{"formula": "Ti3SiC2", "sg": "P63/mmc", "case": "Ru migration by the interstitial mechanism", "xc": "PBEsol on r²SCAN geometries", "remark": "not checked against measurements", "in-plane migration barrier, (001) plane [eV]": 0.94, "upper-bound activation energy for migration in three dimensions [eV]": 8.29, "dissolution energy of Ru at the rate-limiting saddle point (reference: bulk ruthenium) [eV]": 1.79}
{"formula": "AlN", "case": "Mg interstitial migration, path: the lowest for long-range travel within one plane, charge +2", "xc": "GGA-PBEsol", "remark": "not checked against measurements", "E_mig [eV]": 1.66}
{"formula": "Cu", "case": "diffusion of the Co_Cu-V_Cu complex, path: the lowest for long-range travel", "xc": "GGA-PBEsol", "E_mig [eV]": 1.11}
{"formula": "Mo", "case": "diffusion of the Ru_Mo-V_Mo complex, path: the lowest for long-range travel", "xc": "RPBE", "E_mig [eV]": 1.16}
{"formula": "fcc Ir", "sg": "Fm-3m", "case": "Nb migration by the vacancy mechanism, path: the lowest for long-range travel, on Ir's site, paired with a vacancy of Ir", "xc": "r²SCAN", "E_mig [eV]": 2.62}
{"formula": "cubic RuAl", "sg": "No. 221", "case": "Co diffusion by exchange with a vacancy, on Al's site, paired with a vacancy of Al", "xc": "RPBE on r²SCAN geometries", "remark": "not checked against measurements; an upper bound; activation energies built on it missed their lab check", "3D migration barrier [eV]": 2.96, "highest saddle-point energy for solute jumps, relative to the most stable solute–vacancy pair [eV]": 1.41}
{"formula": "IrSi", "sg": "Pnma", "case": "Si vacancy", "xc": "r²SCAN", "remark": "this method missed its lab check on diffusion in compounds; the perfect crystal would probably distort at 0 K; a lower path may exist; the crystal distorts easily, so it may depend on the cell", "energy barrier for migration in the a direction, Em [eV]": 1.50, "Em along c [eV]": 1.50}
{"formula": "tetragonal TiAl3", "sg": "No. 139", "case": "Ge diffusion by exchange with a vacancy, on Al's site, paired with a vacancy of Al", "xc": "optB86b-vdW on r²SCAN geometries", "remark": "not checked against measurements; an upper bound; activation energies built on it missed their lab check", "in-plane migration barrier, (001) plane [eV]": 0.86, "upper-bound activation energy for migration in three dimensions [eV]": 1.18, "highest saddle-point energy for solute jumps, relative to the most stable solute–vacancy pair [eV]": 0.68}
{"formula": "cubic OsSi", "sg": "No. 221", "case": "Os_Si–V_Si defect complex", "xc": "r²SCAN", "remark": "this method missed its lab check on diffusion in compounds; uses lower magnetic states in which it wasn't relaxed", "E_mig [eV]": 2.01, "diffusion activation energy Q, E_f + Em, stoichiometric composition at 300 °C [eV]": 6.92}
{"formula": "TiSi2", "sg": "Fddd", "case": "Rh migration by the vacancy mechanism, on Ti's site, paired with a vacancy of Ti, axes a < b < c", "xc": "r²SCAN", "remark": "not checked against measurements; an upper bound; activation energies built on it missed their lab check", "activation energy for migration in the [1-10] direction [eV]": 4.02, "upper bound on the migration barrier within the (001) plane [eV]": 4.23, "upper-bound activation energy for migration in three dimensions [eV]": 4.35, "highest saddle-point energy for solute jumps, relative to the most stable solute–vacancy pair [eV]": 3.68}
{"formula": "Al vacancy on Al-terminated L12 Al3Sc(110)", "case": "ideal cut, lowest-energy termination", "xc": "r²SCAN", "remark": "this method missed its lab check on pure metals' adatoms", "migration energy barrier in the [001] direction [eV]": 0.81, "activation energy Q for [001] diffusion, formation plus migration, at exact stoichiometry and 300 °C [eV]": 1.22, "migration barrier across [001] [eV]": 1.27, "activation energy for diffusion perpendicular to [001] (formation + migration), stoichiometric crystal at 300 °C [eV]": 1.68}
{"formula": "Ge", "case": "diffusion of the Te_Ge-V_Ge complex, path: the lowest for long-range travel, charge -2", "xc": "HSE", "E_mig [eV]": 1.32}
{"formula": "trigonal V2N", "sg": "No. 162", "case": "Co diffusion by exchange with a vacancy, on V's site, paired with a vacancy of V", "xc": "HSE06 on r²SCAN geometries", "remark": "not checked against measurements; a lower path may be missing; a hybrid on so coarse a k-mesh is unreliable in a metal; activation energies built on it missed their lab check", "in-plane migration barrier, (001) plane [eV]": 2.39}
{"formula": "alpha-Al2O3", "sg": "R-3c", "case": "Co migration by the interstitial mechanism, path: the lowest for long-range travel within one plane, charge +1", "xc": "r²SCAN", "remark": "not checked against measurements", "E_mig [eV]": 3.01, "pressure derivative of the migration barrier, dE_m/dP [Å³]": 5.9}
{"formula": "Al vacancy on Au-terminated fluorite AuAl2(100)", "case": "ideal cut, lowest-energy termination", "xc": "r²SCAN", "remark": "this method missed its lab check on pure metals' adatoms; its lowest form is 2 × Al vacancy plus Al adatom; a lower form of the defect may exist; this ideal face wouldn't be stable in equilibrium", "energy barrier to migration [eV]": 0.74, "sum of formation and migration energies for diffusion, stoichiometric composition at 300 °C [eV]": 1.02, "migration barrier counted from the lowest metastable state on its path [eV]": 0.44, "saddle-point energy relative to the unreconstructed defect [eV]": 0.44}
{"formula": "rock salt TiC", "case": "He interstitial migration, path: the lowest for long-range travel", "xc": "GGA-PBEsol", "remark": "not checked against measurements", "E_mig [eV]": 0.38, "pressure derivative of the migration barrier, dE_m/dP [Å³]": 1.0, "strain derivative of the migration barrier for biaxial strain in the (001) plane (tensile positive), minimum over orientations [meV/%]": -154, "dE_m/dε for in-plane biaxial strain, (001) plane (ε > 0 in tension, max. over orientations) [meV/%]": 36, "(∂Em/∂ε)_min over orientations, uniaxial stress along [100], tension positive [meV/%]": -63, "maximum strain derivative of the migration barrier over orientations, uniaxial stress along [100] (tensile strain positive) [meV/%]": 92}
{"formula": "rutile GeO2", "sg": "No. 136", "case": "diffusion of the Si_Ge-V_Ge complex, path: the lowest for long-range travel along one line, charge -4", "xc": "HSE", "remark": "not checked against measurements", "E_mig [eV]": 2.77}
{"formula": "diffusion of the Al vacancy along the coincidence interface of Al-terminated θ-CuAl2(001) with O-terminated α-quartz SiO2(0001)", "case": "matched at 3:5 surface cells, rotated by 15°, SiO2 strained by 3.5% and -0.4%", "xc": "RPBE", "remark": "the same calculation in r2SCAN missed its lab check; an idealized interface; may depend on the cell's width", "energy barrier to migration along [010] [eV]": 1.15, "energy barrier to migration along [-100] [eV]": 1.15, "lowest activation energy for migration along the boundary minus that in the bulk [eV]": 0.64, "migration barrier in the easiest direction minus the bulk's, plus the segregation energy [eV]": -0.82}
{"formula": "wurtzite GaN", "sg": "P63mc", "case": "K migration by the interstitial mechanism, path: the lowest for long-range travel within one plane, charge +1", "xc": "r²SCAN", "remark": "not checked against measurements", "E_mig [eV]": 0.50, "pressure derivative of the migration barrier, dE_m/dP [Å³]": 0.0, "biaxial strain sensitivity of the activation energy for migration, (001) plane, tension positive [meV/%]": -114, "(∂Em/∂ε)_min over orientations, uniaxial stress along [100], tension positive [meV/%]": -43, "maximum strain derivative of the migration barrier over orientations, uniaxial stress along [100] (tensile strain positive) [meV/%]": -30}
{"formula": "hexagonal Ti5Si3", "sg": "No. 193", "case": "native Si interstitial (Si_i)", "xc": "RPBE", "remark": "the same calculation in r2SCAN missed its lab check on diffusion in compounds; uses lower magnetic states in which it wasn't relaxed", "Em along c [eV]": 2.37, "defect formation energy plus migration barrier along the c axis, stoichiometric crystal at 300 °C [eV]": 3.84}
{"formula": "single Nb adatom on D022-Al3Nb(101) with Al termination", "case": "ideal cut, lowest-energy termination", "xc": "GGA-PBEsol", "remark": "the same calculation in r2SCAN missed its lab check on pure metals' adatoms; its lowest form is Nb on Al's site plus Al adatom; a lower path may exist; this ideal face wouldn't be stable in equilibrium", "migration barrier across [010] [eV]": 2.18, "activation energy for diffusion perpendicular to [010] (formation + migration), stoichiometric crystal at 300 °C [eV]": 3.08, "height of the saddle point above the unreconstructed defect for motion across [010] [eV]": 1.22}
{"formula": "monoclinic HfO2", "sg": "P21/c", "case": "Cr migration by the interstitial mechanism, path: the lowest for long-range travel along one line, charge +3", "xc": "HSE", "remark": "not checked against measurements", "E_mig [eV]": 2.54}
{"formula": "cubic TaC", "sg": "No. 225", "case": "Co interstitial migration", "xc": "r²SCAN", "remark": "not checked against measurements", "3D migration barrier [eV]": 2.47, "dissolution energy of Co at the rate-limiting saddle point (reference: bulk cobalt) [eV]": 7.15}
{"formula": "Nb2N", "sg": "P-31m", "case": "Ru migration by the interstitial mechanism", "xc": "r²SCAN", "remark": "not checked against measurements; a lower, disordered structure isn't counted", "in-plane migration barrier, (001) plane [eV]": 0.47, "3D migration barrier [eV]": 1.30, "dissolution energy of Ru at the rate-limiting saddle point (reference: bulk ruthenium) [eV]": 6.37}
{"formula": "Al", "case": "diffusion of the Pd_Al-V_Al complex, path: the lowest for long-range travel", "xc": "GGA-PBEsol", "E_mig [eV]": 0.93}
{"formula": "cubic W", "sg": "No. 229", "case": "Si diffusion by exchange with a vacancy, on W's site, paired with a vacancy of W", "xc": "PBEsol on r²SCAN geometries", "remark": "not checked against measurements", "3D migration barrier [eV]": 1.85, "highest saddle-point energy for solute jumps, relative to the most stable solute–vacancy pair [eV]": 0.28, "impurity–vacancy binding energy (positive if attractive) [eV]": 0.28}
{"formula": "cubic NiAl", "sg": "No. 221", "case": "Zn diffusion by exchange with a vacancy, on Ni's site, paired with a vacancy of Ni", "xc": "PBEsol on r²SCAN geometries", "remark": "not checked against measurements; an upper bound; activation energies built on it missed their lab check", "3D migration barrier [eV]": 2.71, "highest saddle-point energy for solute jumps, relative to the most stable solute–vacancy pair [eV]": 1.35}
{"formula": "hexagonal Zr", "sg": "No. 194", "case": "Si diffusion by exchange with a vacancy, on Zr's site, paired with a vacancy of Zr", "xc": "PBEsol on r²SCAN geometries", "remark": "not checked against measurements", "in-plane migration barrier, (001) plane [eV]": 1.33, "upper-bound activation energy for migration in three dimensions [eV]": 1.42, "highest saddle-point energy for solute jumps, relative to the most stable solute–vacancy pair [eV]": 1.33, "impurity–vacancy binding energy (positive if attractive) [eV]": 0.15}
{"formula": "diffusion of the interstitial H along the Σ19 (331)[1-10] symmetric tilt grain boundary in diamond-cubic Si", "case": "charge 0", "xc": "HSE", "remark": "not checked against measurements", "energy barrier to migration along [1-10] [eV]": 0.54, "energy barrier to migration along [11-6] [eV]": 0.64, "lowest activation energy for migration along the boundary minus that in the bulk [eV]": 0.14, "migration barrier in the easiest direction minus the bulk's, plus the segregation energy [eV]": -0.32}
{"formula": "Si adatom on the MnP-type RhSi(011) surface with Si termination", "case": "ideal cut, lowest-energy termination", "xc": "r²SCAN", "remark": "this method missed its lab check on pure metals' adatoms", "migration energy barrier in the [100] direction [eV]": 1.40, "activation energy Q for [100] diffusion, formation plus migration, at exact stoichiometry and 300 °C [eV]": 1.83, "migration barrier across [100] [eV]": 0.79, "activation energy for diffusion perpendicular to [100] (formation + migration), stoichiometric crystal at 300 °C [eV]": 1.22}
{"formula": "cubic ZrN", "sg": "No. 225", "case": "Ru diffusion by exchange with a vacancy, on Zr's site, paired with a vacancy of Zr", "xc": "RPBE on r²SCAN geometries", "remark": "not checked against measurements; a lower path may be missing; activation energies built on it missed their lab check", "3D migration barrier [eV]": 2.38, "highest saddle-point energy for solute jumps, relative to the most stable solute–vacancy pair [eV]": 2.38}
{"formula": "the Al adatom on Al-terminated D513 Cu2Al3(0001)", "case": "top atoms shifted to the lowest form found in the cut's own cell", "xc": "r²SCAN", "remark": "this method missed its lab check on pure metals' adatoms; this form of the face wouldn't be stable in equilibrium", "energy barrier to migration [eV]": 0.87}